{"formula": "perovskite-structured RbNbO₃", "case": "stress-free, space group Amm2", "xc": "r2SCAN+rVV10", "remark": "not checked against measurements; the perovskite cell is probably only metastable; one mode may be slightly unstable", "average length of the bonds to rubidium [Å]": 2.878, "shortest bond distance involving rubidium [Å]": 2.803, "effective co-ordination number of rubidium": 11.8, "largest rubidium shift from the ideal position [Å]": 0.12, "average length of the bonds to niobium [Å]": 1.953, "shortest bond distance involving niobium [Å]": 1.861}